Calculated properties

[B3LYP-D4/C-PCM with no outer waters] [Bi(C₂H₇NO)(OH)(H₂O)₃]2+ in water, pentagonal pyramidal, singlet, ligand bound by 1 alcohol OH and 1 amine N, protonated at coordinated alcohol O; ligand, in any protonation state: ethanolamine: length of the bond between Bi and the amine N of the ligand = 2.447 Å, d(Bi–OH, ligand alcohol) = 2.521 Å, Bi–O distance to the hydroxido ligand = 2.113 Å, shortest bismuth–water bond length = 2.514 Å, Bi–H2O bond length (max) = 2.612 Å